DFT (r2SCAN) gives AgCd2GaS4 (space group I-42m, #121) a total magnetic moment per atom of 0.0 μB per atom. HSE06+D3 gives CaPbCl4 (space group C2/m, #12) a total magnetic moment per atom of 0.0 μB per atom.